First-principles data

transition-state theory on r2SCAN+rVV10 run on bare copper(111), reaction [C2H4S2]H* + Ru(EtCp)2 → [C2H4S2]Ru(EtCp)* + EtCpH (Ru(EtCp)2 = bis(ethylcyclopentadienyl)ruthenium) at a full inhibitor layer of 1,2-ethanedithiol (bound by ethanedithiol → C2H5S2* + ½ H2; 6.1 per nm²), 1.48 nm² supercell, gas pressure 10 Pa (remark: not checked against measurements; with estimated vibrations) finished: log10 of the net turnover frequency in s⁻¹ at 150 °C, neglecting competing reactions = -11.2, log10 of the net turnover frequency in s⁻¹ at 250 °C, neglecting competing reactions = -9.2, log10 of the net turnover frequency in s⁻¹ at 350 °C, neglecting competing reactions = -7.7
transition-state theory on ωB97M-V//r2SCAN+rVV10 run on amorphous SiO2 with 4.1 OH per nm², reaction [C8H18O3P]* + Ru(tmm)(CO)3 → [C8H18O3P]Ru(tmm)(CO)2* + CO (Ru(tmm)(CO)3 = tricarbonyl(trimethylenemethane)ruthenium) at a full inhibitor layer of octylphosphonic acid (bound by OctPO3H2 + OH* → PC8H18O3* + H2O; 4.1 per nm²), 1.45 nm² cell, gas at 10 Pa (remark: not checked against measurements; from a constrained structure, not a true saddle; one patch of a glass that a learned potential made; the final products' energy is unknown; the slab has a lower form; with estimated vibrations) finished: log10 of the net turnover frequency in s⁻¹ at 150 °C, neglecting competing reactions = -47.0, log10 of the net turnover frequency in s⁻¹ at 250 °C, neglecting competing reactions = -38.3, log10 of the net turnover frequency in s⁻¹ at 350 °C, neglecting competing reactions = -32.4
transition-state theory on rev-vdW-DF2//r2SCAN+rVV10 run on a-HfO2 with an OH site density of 6.7 sites/nm², reaction [C7H5O2]* + HfCl4 → Cl* + [C7H5O2]HfCl3* at a full inhibitor layer of benzoic acid (bound by PhCOOH + OH* → C7H5O2* + H2O; 5.0 per nm²), less one molecule per cell,, 1.19 nm² supercell, gas pressure 10 Pa (remark: not checked against measurements; an unconfirmed saddle; in the adsorbed product the ligand only bridges to the surface; one patch of a glass that a learned potential made; other bonds change too; the product can fall back, so it assumes a further step that takes 1 s; with estimated vibrations) finished: log10 of the net turnover frequency in s⁻¹ at 150 °C, neglecting competing reactions = -14.1, log10 of the net turnover frequency in s⁻¹ at 250 °C, neglecting competing reactions = -14.0, log10 of the net turnover frequency in s⁻¹ at 350 °C, neglecting competing reactions = -13.9
transition-state theory on rev-vdW-DF2//r2SCAN+rVV10 run on a-Al2O3 with an OH site density of 7.2 sites/nm², reaction [C8H11O2Si]* + Mo(CO)6 → [C8H11O2Si]Mo(CO)5* + CO at a full inhibitor layer of trimethoxy(phenyl)silane (bound by SiPh(OMe)3 + H* → SiC8H11O2* + CH4O; 1.8 per nm²), less one molecule per cell,, 1.11 nm² supercell, gas pressure 10 Pa (remark: not checked against measurements; one patch of a glass that a learned potential made; the slab has a lower form; with estimated vibrations) finished: log10 of the net turnover frequency in s⁻¹ at 150 °C, neglecting competing reactions = -10.5, log10 of the net turnover frequency in s⁻¹ at 250 °C, neglecting competing reactions = -8.6, log10 of the net turnover frequency in s⁻¹ at 350 °C, neglecting competing reactions = -7.3
transition-state theory on optB88-vdW//r2SCAN+rVV10 run on TiN(100) (clean surface), reaction MoO2(acac)2 → C10H13MoO6* + H* (by C-H scission, on the surface's metal atoms; MoO2(acac)2 = bis(acetylacetonato)dioxomolybdenum) at a full inhibitor layer of butanethiol (bound by BuSH → C4H9S* + ½ H2; 5.6 per nm²), 1.78 nm² supercell, gas pressure 10 Pa (remark: not checked against measurements; from a constrained structure, not a true saddle; its electronic state is in doubt; the final products' energy is unknown; the reference layer relaxed to a lower form; with estimated vibrations) finished: log10 of the net turnover frequency in s⁻¹ at 150 °C, neglecting competing reactions = -45.1, log10 of the net turnover frequency in s⁻¹ at 250 °C, neglecting competing reactions = -37.6, log10 of the net turnover frequency in s⁻¹ at 350 °C, neglecting competing reactions = -32.5
transition-state theory on optB88-vdW//r2SCAN+rVV10 run on bare W(110), reaction HfCp(OMe)3 → C8H13HfO3* + H* (by C-H scission; HfCp(OMe)3 = (cyclopentadienyl)trimethoxohafnium) at a full inhibitor layer of aniline (bound by aniline → C6H6N* + ½ H2; 2.7 per nm²), less one molecule per cell,, 1.48 nm² cell, gas at 10 Pa (remark: not checked against measurements; from a constrained structure, not a true saddle; other bonds change too; with estimated vibrations) finished: log10 of the net turnover frequency in s⁻¹ at 150 °C, neglecting competing reactions = 4.1, log10 of the net turnover frequency in s⁻¹ at 250 °C, neglecting competing reactions = 3.1, log10 of the net turnover frequency in s⁻¹ at 350 °C, neglecting competing reactions = 1.5
transition-state theory on rev-vdW-DF2//r2SCAN+rVV10 run on H/Ge(100)-(2×1) at one H per dimer atom, reaction Si2H6 → SiH2(SiH3)* + H*, 1.28 nm² supercell, gas pressure 10 Pa (remark: this method missed its lab check on sticking probabilities; with estimated vibrations) finished: log10 of the net turnover frequency in s⁻¹ at 150 °C, neglecting competing reactions = -14.8, log10 of the net turnover frequency in s⁻¹ at 250 °C, neglecting competing reactions = -11.7, log10 of the net turnover frequency in s⁻¹ at 350 °C, neglecting competing reactions = -9.8, log10 of the net turnover frequency in s⁻¹ at 450 °C, neglecting competing reactions = -9.8
transition-state theory on rev-vdW-DF2//r2SCAN+rVV10 run on Si(110), with one H on each top Si atom, reaction MoCl5 → MoCl5* (in which the surface's Si-Si bond parts), 1.25 nm² cell, gas at 10 Pa (remark: this method missed its lab check on sticking probabilities; the product can fall back, so it assumes a further step that takes 1 s; with estimated vibrations) finished: log10 of the net turnover frequency in s⁻¹ at 150 °C, neglecting competing reactions = -17.6, log10 of the net turnover frequency in s⁻¹ at 250 °C, neglecting competing reactions = -16.8, log10 of the net turnover frequency in s⁻¹ at 350 °C, neglecting competing reactions = -16.3, log10 of the net turnover frequency in s⁻¹ at 450 °C, neglecting competing reactions = -15.9
transition-state theory on optB88-vdW//r2SCAN+rVV10 run on bare ruthenium(0001), reaction [C2H5O]* + Ru(EtCp)(dmpd) → dmpd* + [C2H5O]Ru(EtCp) (Ru(EtCp)(dmpd) = (2,4-dimethylpentadienyl)(ethylcyclopentadienyl)ruthenium) at a full inhibitor layer of ethanol (bound by EtOH → C2H5O* + ½ H2; 5.7 per nm²), 1.57 nm² supercell, gas pressure 10 Pa (remark: not checked against measurements; a higher saddle may lie on the way; an inhibitor lifts off the surface, over an unknown barrier; from a constrained structure, not a true saddle; the separated products may be too high; with estimated vibrations) finished: log10 of the net turnover frequency in s⁻¹ at 150 °C, neglecting competing reactions = -32.6, log10 of the net turnover frequency in s⁻¹ at 250 °C, neglecting competing reactions = -25.9, log10 of the net turnover frequency in s⁻¹ at 350 °C, neglecting competing reactions = -21.4
transition-state theory on r2SCAN+rVV10 run on amorphous Si3N4, surface groups: 4.3 NH2/nm² + 4.3 NH/nm², reaction C4H7O2* + H2O → nPrCOOH + OH* at a full inhibitor layer of butanoic acid (bound by nPrCOOH + NH2* → C4H7O2* + NH3; 4.3 per nm²), 1.16 nm² supercell, gas pressure 10 Pa (remark: this method missed its lab check on layers' densities and losses; a higher saddle may lie on the way; a lower path may exist; an unconfirmed saddle; its edge-sharing tetrahedra may be unusually reactive; one patch of a glass that a learned potential made; the loss may only thin the layer; the slab has a lower form; with estimated vibrations) finished: log10 of the net turnover frequency in s⁻¹ at 150 °C, neglecting competing reactions = -1.2, log10 of the net turnover frequency in s⁻¹ at 250 °C, neglecting competing reactions = -0.3, log10 of the net turnover frequency in s⁻¹ at 350 °C, neglecting competing reactions = 0.3, log10 of the net turnover frequency in s⁻¹ at 450 °C, neglecting competing reactions = 0.7
transition-state theory on optB88-vdW//r2SCAN+rVV10 run on Si0.5Ge0.5(100) with OH on the Si end and H on the Ge end of each dimer, placed on alternate sides of the row, reaction Ge-H* + Hf(NMe2)4 → Ge-Hf(NMe2)3* + HNMe2 (Hf(NMe2)4 = tetrakis(dimethylamido)hafnium), 1.22 nm² supercell, gas pressure 10 Pa (remark: r2SCAN+rVV10 missed its lab check on sticking probabilities; one random arrangement of the alloy; with estimated vibrations) finished: log10 of the net turnover frequency in s⁻¹ at 150 °C, neglecting competing reactions = 0.4, log10 of the net turnover frequency in s⁻¹ at 250 °C, neglecting competing reactions = -1.0, log10 of the net turnover frequency in s⁻¹ at 350 °C, neglecting competing reactions = -1.8, log10 of the net turnover frequency in s⁻¹ at 450 °C, neglecting competing reactions = -2.4